{"compound": "apatite calcium fluoride phosphate", "expt.": "electronic permittivity = 2.67 (apatite, along c)", "method": "r²SCAN", "r2SCAN-calculated ε_inf": 2.76}